First-principles data

- monoclinic Mn2Pd6Ag (C2/m): HSE06 (remark: not the ground state) net magnetization 1.10 μB/atom
- tetragonal Ti2MoCr3 (P4/mmm): MACE-MPA-0 (machine-learned potential) elastic stiffness constant C44 28.51 GPa, polycrystalline Poisson's ratio ν (Hill average) 0.369, v_L (polycrystal) 6.037 km/s, aggregate shear-wave velocity V_S 2.747 km/s, elastic Debye temperature θ_D 381.7 K
- cubic NiInSn (F-43m): SevenNet-l3i5 (machine-learned potential) compression modulus 79 GPa
- (110)-oriented tetragonal CoPt2Pd2 surface (I4/mmm), thickness t = 5.7 Å: AM05 calculated bandgap energy 0.00 eV